Calculated properties

| compound | space group | case | method | remark | result |
|---|---|---|---|---|---|
| ZrF4 in amorphous form | - | reaction Zr* + 4 F* + CH4(g) → Zr vacancy + ZrF3(CH3)(g) + HF(g) at a top Zr atom (originally bonded to 6 F), 1.39 nm² cell | RPBE//r2SCAN+rVV10 | r2SCAN+rVV10 missed its lab check on which materials etch; one site of one small amorphous model | energy change of the overall reaction per etched atom 3.66 eV |
| B-O5Ta2 | C2/c | Si_i | r2SCAN with HSE06 band edges + a polaron self-interaction correction | a lower state may be missing; an unsure finite-size correction; the host's gap is unsure | (4+/3+) thermodynamic transition level above the valence band edge 3.75 eV; (4+/3+) thermodynamic transition level below the conduction band edge 0.99 eV |
| (-111) facet of monoclinic ZrO2 hydroxylated to 4.5 bridging OH sites per nm² | - | band of the O-H stretch of OH bonded to two Zr (the higher in wavenumber of 2 such; one mode per cell) at the reacting site after the step O-H* + MoO2Cl2 → O-MoO2Cl* + HCl, 1.3 nm² cell | GGA-PBEsol | not checked against measurements; the product may have lower forms; rough, from few k-points | I_IR per cell (in-plane, x + y) 11 km/mol |
| gas-phase dissociative ionization e⁻ + SiH(NMe2)2 → SiH(NMe2)⁺ + NMe2 + 2 e⁻ | - | - | B2GP-PLYP-D3(BJ)//ωB97X-D3(BJ) | not checked against measurements | thermochemical threshold E_th(0 K) 10.15 eV |